Simulation summary

## gas-phase dissociative ionization e⁻ + Si(O)Me → SiO + CH3⁺ + 2 e⁻
ωB97M-V//ωB97X-D3(BJ) results
remark: not checked against measurements
thermochemical threshold energy at 0 K: 10.59 eV

## gas-phase dissociative ionization e⁻ + BCl2(OMe) → BCl2⁺ + OCH3 + 2 e⁻
CCSD(T)//ωB97X-D3(BJ) results
remark: not checked against measurements
thermochemical threshold energy at 0 K: 13.21 eV

## dissociative (e,2e) ionization of gas-phase B(OH) to OH⁺ and neutral B
ωB97M-V//ωB97X-D3(BJ) results
remark: not checked against measurements
thermochemical threshold energy at 0 K: 19.82 eV

## gas-phase dissociative ionization e⁻ + MgH(OEt) → MgH⁺ + OEt + 2 e⁻
B2GP-PLYP-D3(BJ)//ωB97X-D3(BJ) results
remark: not checked against measurements; a structure keeps a stray imaginary mode
thermochemical threshold energy at 0 K: 11.14 eV

## the gas-phase dissociative ionization e⁻ + IrMeF2 → IrMeF⁺ (rearranged) + F + 2 e⁻
r²SCAN-D4//ωB97X-D3(BJ) results
remark: not checked against measurements
thermochemical threshold energy at 0 K: 13.12 eV

## loss of O⁻ from SiO(OH)2 on gas-phase electron attachment to leave neutral Si(OH)2
r²SCAN-D4//ωB97X-D3(BJ) results
remark: not checked against measurements
thermochemical threshold energy at 0 K: 4.39 eV

## gas-phase dissociative electron attachment e⁻ + W(iPr)F5 → WF5 + iPr⁻
B2GP-PLYP-D3(BJ)//ωB97X-D3(BJ) results
remark: not checked against measurements
thermochemical threshold energy at 0 K: 2.29 eV

## electron-impact ion-pair formation from gas-phase IrHCl giving IrH⁺ and Cl⁻
ωB97M-V//ωB97X-D3(BJ) results
remark: not checked against measurements
thermochemical threshold energy at 0 K: 8.63 eV